formula	space group	method	formation enthalpy [eV/atom]
triclinic HfTeO5	P-1	r²SCAN+D3	-2.23